{"compound": "oxygen vacancy near the a-Al2O3/a-SiO2 interface", "system": "d = 2.1 Å from interface 1 into a-Al2O3, local coordination 3 × Al", "method": "HSE", "remark": "one site in one model; a metastable level; this method missed its lab check; includes rebonding", "vertical defect level above the valence band edge of amorphous Al2O3, charge state +1 to 0 [eV]": 5.39, "E_relax after vertical transition (+1 → 0) [eV]": 2.03, "vertical defect level above the valence band edge of amorphous Al2O3, charge state 0 to +1 [eV]": 1.40, "E_relax after vertical transition (0 → +1) [eV]": 1.96, "configuration coordinate displacement ΔQ for the +1/0 transition [amu^½ Å]": 11.0}